First-principles data

r2SCAN+rVV10 predicts that In2AlP3 (I-4m2) has a shear modulus μ of 39 GPa and a Young's modulus of 99 GPa. r2SCAN+rVV10 predicts that SnF3(100)/BaZrO3(100) has a W_sep of 1.47 J m-2, a shortest film–substrate distance of 2.03 Å and a potential step due to the interface dipole of 3.61 eV. r2SCAN+rVV10 gives ScAlO3(100)/GaAs(110) a W_sep of 0.518 J m-2, a shortest film–substrate distance of 2.00 Å and a potential step due to the interface dipole of -0.861 eV. r2SCAN+rVV10 gives P63mc CdBr2(0001) [4H polytype] on Fm-3m HfO2(111) a W_sep of 0.242 J m-2, a shortest film–substrate distance of 3.25 Å and a potential step due to the interface dipole of -0.141 eV. r2SCAN+rVV10 gives Pt3Ge(211)/TiC(100) a W_sep of 3.03 J m-2, a shortest film–substrate distance of 1.99 Å and a contact potential of 0.644 eV. r2SCAN+rVV10 with HSE06 band edges predicts that the SiC(110) (F-43m)/InAs(110) interface has a valence-band edge of SiC above that of InAs of -1.01 eV and a conduction-band edge of SiC above that of InAs of 0.925 eV. r2SCAN+rVV10 with HSE06 band edges gives the Sr2B2O5(101)/trigonal SiO2(10-10) interface a valence-band edge of Sr2B2O5 above that of SiO2 of 2.61 eV and a conduction-band edge of Sr2B2O5 above that of SiO2 of 0.912 eV. r2SCAN+rVV10 predicts that Fm-3m CaS(100) on P4/nmm BaHfN2(001), fit 2 has a W_sep of 0.389 J m-2, a shortest film–substrate distance of 3.13 Å and a potential step due to the interface dipole of 0.396 eV. r2SCAN+rVV10 with HSE06 band edges gives PtSeTe on PtSTe a conduction-band edge of PtSeTe above that of PtSTe of 0.0505 eV. r2SCAN gives tetragonal CoZn3 (I4/mmm) an average volume per atom of 12.7 Å³/atom. G0W0 with spin-orbit coupling predicts that tetragonal ordered Mg0.5Hg0.5SnP2 (I-4) has a computed electronic band gap of 1.30 eV. r2SCAN+rVV10 predicts that Th2N2Te(103)/NaBr(110) has a W_sep of 0.574 J m-2, a shortest film–substrate distance of 2.42 Å and a potential step due to the interface dipole of 0.616 eV.